First-principles data

crystal	symmetry	system	theory	mean atomic volume [Å³ per atom]
InBN2	R3m	-	TPSS	10.7
Zr3VC4	Pm-3m	(110) in-plane biaxial strain of -1%	r2SCAN meta-GGA	12.0
Ga4Br7	R-3m	-	DFT (PBEsol)	30.3
KLaSn2O6	P4/mmm	-	DFT (PBE)	13.8